Calculated properties

Experimentally, TaTe2 (R-3m) has a density of 9.4 g/cm³ (rhombohedral). We ran PBE+D3(BJ) on rhombohedral TaTe₂ (R3̄m, #166) and found that its density is 9.336 g/cm³, its mean distance to the nearest neighbour is 2.789 Å, its lattice constant a is 3.615 Å, its lattice constant c is 20.56 Å and its mean distance from the Te site to its 3 nearest neighbours is 2.789 Å.
When hexagonal ZnIn₂SnO₆ (P6̄m2, #187) is calculated with GGA-PBEsol, the density is 6.644 g/cm³, the mean distance to the nearest neighbour is 2.042 Å, the lattice constant a is 3.522 Å, the lattice constant c is 11.86 Å and the mean distance from the Zn site to its 3 nearest neighbours is 2.034 Å.
When Sn2Pb3Ge5 (R3m) is calculated with GGA-PBEsol, the density is 6.674 g/cm³, the mean distance to the nearest neighbour is 2.685 Å, the lattice constant a is 4.412 Å, the lattice constant c is 54.12 Å and the mean distance from the Pb site to its 4 nearest neighbours is 2.722 Å.
When SnSi2O6 (C222) is calculated with GGA-PBEsol, the density is 3.073 g/cm³, the mean distance to the nearest neighbour is 1.654 Å, the lattice constant a is 5.217 Å, the lattice constant c is 5.874 Å and the mean distance from the Sn site to its 4 nearest neighbours is 1.928 Å.